Simulation summary

Q: What does r2SCAN give for polar orthorhombic (Pca21) HfO2 with Co on 3.12% of the cation sites and compensating vacancies on 1.56% of the O sites (stress-free, one quasi-random Hf31CoO63 cell, single domain, axis 1 the long one and 3 along the polarization as counted from fluorite) (remark: not checked against measurements)?
A: The piezoelectric coefficient d33 is -1.3 pm/V, the piezoelectric coefficient d31 is -3.6 pm/V, the piezoelectric coefficient d32 is -2.0 pm/V, the piezoelectric coefficient d15 is -3.5 pm/V, the piezoelectric coefficient d24 is 6.5 pm/V and the d33,f with in-plane substrate clamping, along c is -2.96 pm/V.

Q: What does r2SCAN+rVV10 give for tetragonal (P42/nmc) HfO2 with Ba on 9.38% of the cation sites and compensating vacancies on 4.69% of the O sites (stress-free, one quasi-random Hf29Ba3O61 cell) (remark: not checked against measurements; the tetragonal cell is distorted, and is tetragonal only on average)?
A: The shortest lattice parameter of the pseudocubic cell is 5.137 Å, the middle pseudocubic lattice parameter is 5.150 Å and the long-axis lattice parameter of the pseudocubic cell is 5.177 Å.